At the PBEsol level, monoclinic Sr₂LuBiO₆ [No. 12] shows a theoretical direct band gap of 2.055 eV.